Simulation summary

1. Na2Se2O7 (P-1): r²SCAN+rVV10 net magnetic moment 0.00 μB per atom